Calculated properties

Hf₅ZrRu₆ (space group Cmmm), (010) facet, 20.5 Å slab by r2SCAN → average distance from each atom to its closest neighbor 2.751 angstrom, geometric slab thickness excluding atomic radii 18.39 angstrom, shortest interatomic distance d_min 2.631 angstrom
Cs₃RbK₂Sb₂ (space group P3m1) by PBEsol → bulk modulus 11 GPa